Calculated properties

The band of the Si-O stretch of OH bonded to Ru and Si (one mode per cell) at the reacting site after the step O-Ru(C5H5)* + H2O → O-Ru(OH)* + CpH (earlier: RuCp2 binds at O-H and loses Cp as CpH) on (101)-oriented alpha-cristobalite SiO2 with 4.9 Q3 Si-OH surface sites per nm² (computational cell 1.6 nm² in area) was studied in GGA-PBEsol (remark: not checked against measurements; the product may have lower forms), where its integrated IR absorption intensity per cell, polarised along the surface normal equals 3.2 km/mol.
Interstitial Pt in 3R-MoS2 [R3m] was studied in HSE, where its d_min(Pt–S), q = 0 equals 2.16 Å.
Within r2SCAN ΔSCF on r2SCAN+rVV10 geometries, a surface Co atom (bonded to 9 Co, and to Si and Br of the adsorbate; 0.2 Å above the adsorbate-free surface's top heavy atom) beside reacted SiBr4 (split into BrSi (on Co) and 3 × Br (on Co)) on clean Co(0001) surface (adsorbed at an areal density of 1.19/nm²) (remark: its lab check passed, but had no case like this; other products may be lower; about the mean of a spin-split line) is found to have a Co 2p3/2 CLS relative to the substrate component of -0.14 eV, an initial-state contribution to the Co 2p3/2 core-level shift relative to the substrate peak of -0.13 eV and a Co 2p3/2 core-level shift from the substrate line (final-state part only) of -0.01 eV.
An In atom (bonded to 6 O at 2.04 to 2.46 Å) in amorphous ternary oxide containing indium and gallium in a mole ratio of 1 to 5 (undefected host, quenched structure no. 4) was studied in r²SCAN (remark: such values missed their lab check, which had only other elements; a learned potential made the glass), where its ¹¹⁵In NMR quadrupolar coupling parameter C_Q equals -277 MHz and its quadrupolar asymmetry equals 0.37.